DFT results

## CsRb3HFBr2 (Pm)
DFT-PBEsol results
volume: 32.7 Å3/atom